La3MnFeS7 (space group P63) was studied in r2SCAN and HSE06, where its ε(0) equals 19. AgAs3O8 (space group C2/m, no. 12) was studied in r²SCAN, where its ε(0) equals 10. Within r2SCAN and HSE06, BaCu2(AsO4)2 (space group P21/c, no. 14) is found to have an ε(0) of 10. Within r2SCAN and r2SCAN+rVV10, Ag3BiTe3 (space group R-3, no. 148) is found to have an ε(0) of 66. Cu2MgSiTeSe3 (space group Cm) was studied in r²SCAN, where its ε(0) equals 10. Within r2SCAN and r2SCAN+rVV10, Ba4Ag4Si2Te9 (space group Pbam, no. 55) is found to have an ε(0) of 15. Within r²SCAN, quartz-type boron arsenate (space group P3121, no. 152) is found to have an ε(0) of 7. Within r²SCAN, tristrontium uranate (Sr3UO6) (space group P21/c, no. 14) is found to have an ε(0) of 15. Within r2SCAN+U and HSE06, SrZnFe(PO4)2 (space group P-1, no. 2) is found to have an ε(0) of 9. Within r2SCAN+U and HSE06, LiCoF4 (space group P21/c, no. 14) is found to have an ε(0) of 8. CaS3O10 (space group P21/c, no. 14) was studied in r²SCAN, where its ε(0) equals 6. K2Be2Si6O15 (space group Cmc21, no. 36) was studied in r²SCAN, where its ε(0) equals 5. Within r²SCAN, cadmium hexacyanoosmate(II) (Cd2Os(CN)6) (space group P-31m, no. 162) is found to have an ε(0) of 7. CuCdF4 (space group I4/mcm) was studied in r2SCAN and HSE06, where its ε(0) equals 7. Within r2SCAN and r2SCAN+rVV10, CsNaTe (space group P4/nmm, no. 129) is found to have an ε(0) of 7. Zr2Ni2GaSb (space group I-42d, no. 122) was studied in r²SCAN, where its ε(0) equals 25. Within r²SCAN, Rb2LiPO4 (space group Cmc21) is found to have an ε(0) of 7. aluminium thiophosphate (AlPS4) (space group P222, no. 16) was studied in r2SCAN and r2SCAN+rVV10, where its ε(0) equals 5. Ti2TeS6 (space group C2/m, no. 12) was studied in r2SCAN and r2SCAN+rVV10, where its ε(0) equals 85. Zn3Ta2O8 (space group C2/c, no. 15) was studied in r²SCAN, where its ε(0) equals 14. Within PBEsol+U, SnV3O8 (space group P1, no. 1) is found to have an ε(0) of 26. Within r²SCAN, Ca(PF6)F (space group P-1) is found to have an ε(0) of 6. ZnInAlTe2Se2 (space group P1, no. 1) was studied in r2SCAN and r2SCAN+rVV10, where its ε(0) equals 10. Within r2SCAN+U+rVV10 and HSE06, CdCl2-type cobaltous chloride is found to have an ε(0) of 5. Within r²SCAN, Bi3O3(AsO4) (space group R3m, no. 160) is found to have an ε(0) of 25. Within r2SCAN and r2SCAN+rVV10, TlSmSe2 (space group R-3m, no. 166) is found to have an ε(0) of 21. Within PBEsol+U, Sr2CuO2F2 (space group I4/mmm, no. 139) is found to have an ε(0) of 12. Within r2SCAN and r2SCAN+rVV10, Mg5Te4Se (space group P3m1, no. 156) is found to have an ε(0) of 7. CsLaZnTe3 (space group Cmcm, no. 63) was studied in r2SCAN and r2SCAN+rVV10, where its ε(0) equals 11. NaSrP3O9 (space group P-1, no. 2) was studied in r²SCAN, where its ε(0) equals 6. Cu2ZnSiTe2S2 (space group C2, no. 5) was studied in r²SCAN, where its ε(0) equals 11. Within r2SCAN and r2SCAN+rVV10, Ba3As14 (space group P21/c) is found to have an ε(0) of 15.